First-principles data

Within LAK ΔSCF on r2SCAN geometries, a Ga atom (neighbours O at 1.90, 1.91, 1.98, 2.00, 2.14 and 2.33 Å; nearest metal Ga at 2.99 Å) in non-crystalline In-Ga oxide of metal composition In:Ga = 1:2 (no defects, quench #2) (remark: not checked against measurements; a learned potential made the glass) is found to have a Ga 2p core-level shift (CLS) from the mean Ga binding energy in the pristine film of -0.11 eV. Within DD-PBE0 on HSE06 geometries, the Si self-interstitial in beta-Si3N4 (charge -3, spin 1/2, about C3h symmetry, nucleus: Si with 3 Si at 2.34 Å, part of the defect and with the most spin) (remark: the isotropic part lacks core polarization) is found to have a Fermi-contact hyperfine coupling a for silicon-29 of -41.8 MHz and a ²⁹Si anisotropic hyperfine parameter b (with A∥ = a + 2b) of -71.1 MHz. The etch step *MoCl2 + *Cl → MoCl3(g) (the Mo is an adatom, and takes Cl from the terrace) on (110) surface of molybdenum carrying 3.6 Cl per nm² on the terrace (lateral cell area of 1.12 nm²) was studied in RPBE//r2SCAN+rVV10 (remark: not checked against measurements; a higher saddle may lie on the way; other bonds change too), where its kinetic barrier equals 1.30 eV and its reverse barrier from the adsorbed products equals 0.05 eV. Within HSE06-D3(BJ)//r2SCAN+rVV10, the reaction O-H* + Hf(MeCp)2Me2 → O-Hf(MeCp)2Me* + CH4 (Hf(MeCp)2Me2 = dimethylbis(methylcyclopentadienyl)hafnium) on amorphous TiO2 with 4.1 OH per nm² (1.46 nm² cell) (remark: r2SCAN+rVV10 missed its lab check on barriers; one patch of a glass that a learned potential made) is found to have a barrier height measured from the adsorbed state of 0.39 eV and an ETS relative to the separated reactants of -1.13 eV. Within PBEsol + Boltzmann transport with a constant mean free path, TaNi2Te3 (P21/m) (r2SCAN structure, axes b < a < c) (remark: the same calculation in r2SCAN missed its lab check; without dispersion, so weakly bound layers or chains may lie too far apart; the mean Hall coefficient's sign depends on the scattering that is assumed; so anisotropic that a polycrystal's value can lie far from the mean) is found to have a low-field ordinary Hall constant at 295 K, averaged over field directions (positive if hole-like) of 3.18 ×10⁻¹⁰ m³/C. An interstitial N atom in HfZrO4 (Pc) (ordered alloy, lowest-energy configuration along the migration path) was studied in r2SCAN (remark: a rival form or path lies close; not checked against measurements), where its relaxation volume for q = +3, EF at the VBM equals 9.8 Å³ and its relaxation volume for q = +3, EF at the CBM equals 16.1 Å³. Within RPBE ΔSCF on r2SCAN+rVV10 geometries, a B atom (bonded to 3 H, and to 2 Ru and Al of the surface) of intact adsorbed BH3 on pristine RuAl (110) facet (adsorbed at an areal density of 1.00/nm²) (remark: not checked against measurements; partly dissociated, with a bond stretched by over 18%) is found to have a ΔBE(B 1s) vs. B bonded to 3 H in gas-phase BH3, after adding the work function Φ of the adsorbate-free surface of -4.45 eV. A neutral In atom on Si's site in H-Si(110) surface (periodic cell with a 1.25 nm² cross section) was studied in r2SCAN+rVV10, where its mean length of the In atom's bonds to the host (in the top atomic layer) equals 2.61 Å, its mean length of the In atom's bonds to the host (in the second atomic layer) equals 2.57 Å, its mean length of the In atom's bonds to the host (in the third atomic layer) equals 2.54 Å, its mean length of the In atom's bonds to the host (in the fourth atomic layer) equals 2.53 Å, its mean length of the In atom's bonds to the host (in the sixth atomic layer) equals 2.52 Å and its mean length of the In atom's bonds to the host (in the top atomic layer, without that site's H) equals 2.51 Å. the gas-phase dissociative ionization e⁻ + InMe3(OMe2) → InMe3 + Me2O⁺ + 2 e⁻ was studied in ωB97M-V//ωB97X-D3(BJ) (remark: not checked against measurements), where its thermochemical threshold at 0 K equals 10.27 eV. Within r2SCAN + T-matrix and Boltzmann transport, a Nb atom occupying a Si lattice site in 3C-SiC (defect charge +1, concentration 1e20 cm⁻³, carrier-phonon scattering not included) (remark: this method missed its lab check on dopants that give free carriers; may not be converged in the phonon mesh) is found to have a lattice thermal conductivity at 300 K with defect scattering from the mass difference only of 235 W/m-K. gaseous SeO2Br2 (name: dibromodioxoselenium) was studied in ωB97M-V without VV10//ωB97X-D3(BJ), where its μ equals 2.82 D. The reaction Ti(NMe2)4 → Ti(NMe2)3* + NMe2* (Ti(NMe2)4 = tetrakis(dimethylamido)titanium) at a full inhibitor layer of acetic acid (bound by AcOH → C2H3O2* + ½ H2; 7.6 per nm²), less one molecule per cell, on bare ruthenium(0001) (in-plane cell area 1.57 nm², pressure of the gas 10 Pa) was studied in transition-state theory on rev-vdW-DF2//r2SCAN+rVV10 (remark: not checked against measurements; a surface atom is drawn up, over an unknown barrier; from a constrained structure, not a true saddle; with estimated vibrations), where its common logarithm of the forward reaction rate coefficient (per second, from the adsorbed state) at 250 °C equals -52.3.